compound, space group, system, theory, result
CoAgAl2(10-10), P-3m1, 9.8 Å thick, HSE06, E_vac − E_F 4.20 eV
TiTa2Si2(100), P4/mbm, 9.9 Å thick, HSE06, density of states within about 0.2 eV of the Fermi energy 0.499 states/eV per atom
Ti2Ni9Sb, P4/mmm, -, r2SCAN+rVV10, density of states within about 0.4 eV of the Fermi energy 0.463 states/eV per atom
V4AuC2S, P-6m2, "neutral S vacancy, 32-atom cell, from the pure elements", BEEF-vdW, E_form 1.98 eV